First-principles data

tetragonal Ru2Al3 (#139), Mg substituting for Al, the 2a Al site; r²SCAN + defect scattering theory (remark: not checked against measurements); average residual resistivity per at.% over crystal directions, dilute limit: 2.05 μΩ cm per at.%; a-axis residual resistivity per atomic percent in the dilute limit: 0.601 μΩ cm per at.%; c-axis residual resistivity per atomic percent in the dilute limit: 4.94 μΩ cm per at.%
reaction Hf(N(CH3)2)N* + H* → HfN* + HN(CH3)2* on Hf/N-terminated HfN(100); optB88-vdW//rev-vdW-DF2 (remark: this method puts whole depositions too far uphill; the program warned about an electronic state); ΔE_rxn (species adsorbed separately): 1.18 eV
amorphous HfO2 with 6.7 OH per 100 Å² of surface, diethyl disulfide adsorbed, 1.19 nm² cell; transition-state theory on rev-vdW-DF2//r²SCAN+rVV10 (remark: not checked against measurements; one patch of a glass that a learned potential made); Arrhenius activation energy of molecular desorption at 250 °C: 0.97 eV; log10 of the rate constant for non-dissociative desorption in s⁻¹ at 150 °C: 5.7; log10 of the rate constant for non-dissociative desorption in s⁻¹ at 250 °C: 7.9; log10 of the rate constant for non-dissociative desorption in s⁻¹ at 350 °C: 9.4; log10 of the rate constant for non-dissociative desorption in s⁻¹ at 450 °C: 10.5
fourth transition state in the aqueous cleavage of the Si-O bond of Si(OH)2F-OSiH3 (a cluster model of SiO2) by water (helped by H3PO4), 3 further explicit waters, etchant at 1 mol/L, associative path; at this point: Si-O breaks; B3LYP-D4/C-PCM; length of the Si–O bond to the leaving group: 2.317 Å; modulus of the imaginary frequency ω_i: 110 1/cm
CH3C(C)NH2(ads) → CH2C(C)NH2(ads) + H(ads) on the Co(0001) surface; harmonic transition-state theory on optB88-vdW//rev-vdW-DF2 (remark: the same calculation in rev-vdW-DF2 missed its lab check on barriers; the program warned about an electronic state); log10 of the forward rate coefficient in s⁻¹ at 200 °C: 2.3; log10 of the forward rate coefficient in s⁻¹ at 300 °C: 4.1; log10 of the forward rate coefficient in s⁻¹ at 400 °C: 5.4; log10 of the backward rate constant in site⁻¹ s⁻¹ at 300 °C and unit coverages: 4.5
zinc-blende InP, vacancy–N complex (V_In–N_P), in its lowest form at each charge; HSE06 hybrid DFT; thermodynamic transition level ε(-2/-3) relative to the valence band maximum at a hydrostatic volumetric strain of -1.5%: 0.853 eV; thermodynamic transition level ε(-2/-3) relative to the valence band maximum at a hydrostatic volumetric strain of +1.5%: 0.911 eV; defect level (-2/-3) above E_v with -2% biaxial strain in the (001) plane, in the energetically preferred orientation: 0.803 eV; defect level (-2/-3) above E_v with +2% biaxial strain in the (001) plane, in the energetically preferred orientation: 0.812 eV; thermodynamic transition level (-2/-3) relative to the valence band maximum, uniaxial stress along [110] giving -1% strain, energetically preferred orientation: 0.841 eV; thermodynamic transition level (-2/-3) relative to the valence band maximum, uniaxial stress along [110] giving +1% strain, energetically preferred orientation: 0.867 eV
bare Mo(110), reaction Hf(NMe2)4 → C8H23HfN4* + H* (by C-H scission; Hf(NMe2)4 = tetrakis(dimethylamido)hafnium) at a full inhibitor layer of butylphosphonic acid (bound by BuPO3H2 → PC4H10O3* + ½ H2; 5.9 per nm²), 1.54 nm² cell; rev-vdW-DF2//r²SCAN+rVV10 (remark: not checked against measurements; a surface atom is drawn up, over an unknown barrier; from a constrained structure, not a true saddle; its electronic state is in doubt; the inhibitors move aside, over an unknown barrier); transition-state energy referenced to the reactants at infinite separation: 9.78 eV; E_a from the adsorbed state: 10.26 eV; transition-state energy difference between the inhibited and uninhibited surfaces (inhibited − uninhibited, each at its best site): 12.61 eV
vacuum-separated Hf0.5Zr0.5O2 (101) slab containing 8 cation planes and constructed from the non-centrosymmetric orthorhombic structure (space group Pca2_1), polar axis c, Hf and Zr in alternate planes, 1×2 cell, with 1 × (F⁻ added on the positive face and O replaced by F on the negative face) per 74 Å² cell; LDA on r²SCAN+rVV10 geometries (remark: not checked against measurements); energy of the uncleaved crystal above the bulk monoclinic phase (space group P21/c): 43.3 meV per cation; E_vac(P+ face) − E_vac(P− face): -0.52 eV
(2,4-dimethylpentadienyl)(ethylcyclopentadienyl)ruthenium adsorbed on bare θ-TaN(0001), ending in Ta, coverage 1.12 per nm², intact; vdW-DF2 (remark: partly dissociated, with a bond stretched by over 18%; the surface is metastable, as it has a lower form; at best metastable, as a reacted form is lower in r2SCAN+rVV10); shortest adsorbate–surface Ru–Ta distance: 2.78 Å
a 4-atom Co cluster on bare GaN(10-10), lowest form found, unreacted with the surface; r²SCAN+rVV10 (remark: this method missed its lab check; the flat form isn't level; the reference is hcp Co, though this method puts fcc lower); formation energy per atom with respect to bulk metal: 1.46 eV
the product complex of the gas-phase ligand exchange MoF5 + Si2H6 → MoHF4 + SiH3SiH2F, doublet; PW6B95-D3(BJ)//ωB97X-D3(BJ) (remark: not checked against measurements); 298 K enthalpy referenced to the isolated reactants: -60.3 kJ/mol
amorphous oxide of In and Zn in the atomic ratio 1:3, O atom (bonded to 1 In and 3 Zn; 3.94 Å from the defect) at an O vacancy holding two H (charge +2; as one H on metal and a hydroxyl; the missing O was bonded to 2 In and 2 Zn; nearest metals Zn at 1.8 Å, Zn at 2.3 Å, In at 2.5 Å, In at 2.6 Å and Zn at 2.8 Å); r2SCAN meta-GGA (remark: not checked against measurements; a learned potential made the glass; without the cell's charged background, about 0.2 eV higher per unit of positive charge; with the core hole its sign may differ); ΔE_B(O 1s, initial state) with respect to the pristine-film O average: -0.09 eV; initial-state ΔBE(O 1s) vs. the same atom without the defect: 0.13 eV
bare W(110), inhibitor layer of acetone (bound by acetone → C3H5O* + ½ H2), 1.48 nm² cell, 0.7 molecules per nm²; r²SCAN+rVV10; fractional coverage based on van der Waals radii: 0.17; diameter of the widest gap between adsorbed molecules: 9.3 Å; mean thickness of the molecular layer, from the surface to each molecule's top atom: 4.1 Å
one H2 molecule on free-standing graphene with a divacancy whose 4 rim atoms are replaced by O; r²SCAN+rVV10 (remark: r2SCAN+rVV10 missed its lab check on the few such cases measured); energy at the top of the permeation barrier, measured from the gas-phase level: 2.14 eV; adsorption energy E_ads in the physisorbed state (negative when bound): -0.066 eV; diffusion barrier through the sheet, starting from the physisorption site: 2.20 eV
layered hexagonal (held flat) AlN with Gd on 33.3% of the cation sites, stress-free, one quasi-random Al32Gd16N48 cell; HSE06 on r²SCAN+rVV10 geometries (remark: this method missed its lab check; 4f levels left out); calculated energy gap (counting any defect levels): 2.29 eV
wet-etch step in which aqueous OH⁻ and N(CH3)4⁺ together break the Si-O bond of the SiO2 model Si(OSiH3)(OH)2-OSiH3, 3 further explicit waters, etchant at 1 mol/L, its parts already together, associative path; LC-ωPBE-D3(BJ)/SMD//B3LYP-D4 (remark: this method missed its lab check); complexation free energy at 25 °C (reactant complex minus separated reactants): -24.9 kJ/mol; free energy of TS1 (Si–O formation with H transfer) relative to the isolated reactants at 25 °C: 37.5 kJ/mol; G_rel of the intermediate (adduct, 25 °C, separated reactants as reference): 2.2 kJ/mol; ΔG of TS2 vs. separated reactants (Si–O cleavage, 25 °C): 27.6 kJ/mol; ΔG(separated reactants → product complex) at 25 °C: -18.7 kJ/mol